MnCo3Ga2 [P-3m1] / PBEsol+DMFT / largest lasting moment of a d shell in the paramagnet: 3.370 μB / largest instantaneous moment of a d shell: 3.565 μB
ferrous tantalate [C2/m] / PBEsol+DMFT / largest lasting moment of a d shell in the paramagnet: 3.850 μB / largest instantaneous moment of a d shell: 3.873 μB
dolomite-type MnB2SnO6, Ga_B center, sublattice concentration 1/8 / PBEsol+DMFT / largest lasting moment of a d shell in the paramagnet: 4.880 μB / largest instantaneous moment of a d shell: 4.892 μB
MnAu2Ga [Fm-3m] / PBEsol+DMFT / largest lasting moment of a d shell in the paramagnet: 3.729 μB / largest instantaneous moment of a d shell: 3.832 μB
TiAu2 [I4/mmm] / PBEsol+DMFT / largest lasting moment of a d shell in the paramagnet: 0.421 μB / largest instantaneous moment of a d shell: 1.687 μB
L12 TiCo3, As_Co center, sublattice concentration 1/24 / PBEsol+DMFT / largest lasting moment of a d shell in the paramagnet: 0.360 μB / largest instantaneous moment of a d shell: 1.613 μB
L21 MnFe2Si, Pb_Mn center, sublattice concentration 1/8 / PBEsol+DMFT / largest lasting moment of a d shell in the paramagnet: 2.830 μB / largest instantaneous moment of a d shell: 3.137 μB
TlFeS2 [C2/m] / PBEsol+DMFT (remark: not the ground state) / largest lasting moment of a d shell in the paramagnet: 0.697 μB / largest instantaneous moment of a d shell: 1.950 μB / mass enhancement of the quasiparticles: 1.655
YNi4Cd [F-43m] / PBEsol+DMFT / largest lasting moment of a d shell in the paramagnet: 0.120 μB / largest instantaneous moment of a d shell: 0.998 μB / mass enhancement of the quasiparticles: 1.635
Co2ZnAl3 (101) [P4/mmm], 10.9 Å slab / PBEsol+DMFT / largest lasting moment of a d shell in the paramagnet: 0.555 μB / largest instantaneous moment of a d shell: 1.433 μB / mass enhancement of the quasiparticles: 1.601
TiIrP [Pnma], neutral P_Ti center, supercell size: 24 atoms / PBEsol+DMFT / largest lasting moment of a d shell in the paramagnet: 0.111 μB / largest instantaneous moment of a d shell: 1.614 μB
RuPtP [F-43m] / PBEsol+DMFT / largest lasting moment of a d shell in the paramagnet: 0.062 μB / largest instantaneous moment of a d shell: 1.458 μB / mass enhancement of the quasiparticles: 1.112
V2CO [Cmcm] / PBEsol+DMFT / largest lasting moment of a d shell in the paramagnet: 0.198 μB / largest instantaneous moment of a d shell: 1.759 μB / mass enhancement of the quasiparticles: 1.329
CoAuAgSn2 [P3m1] / PBEsol+DMFT / largest lasting moment of a d shell in the paramagnet: 0.238 μB / largest instantaneous moment of a d shell: 1.404 μB / mass enhancement of the quasiparticles: 1.378
Fe7Ir [P4/mmm], Cu_Ir center, sublattice concentration 1/4 / PBEsol+DMFT / largest lasting moment of a d shell in the paramagnet: 1.992 μB / largest instantaneous moment of a d shell: 2.442 μB
ZrTi4N2 [R-3m], Fe_Ti center (site 2 of 2), sublattice concentration 1/16 / PBEsol+DMFT / largest lasting moment of a d shell in the paramagnet: 1.400 μB / largest instantaneous moment of a d shell: 2.291 μB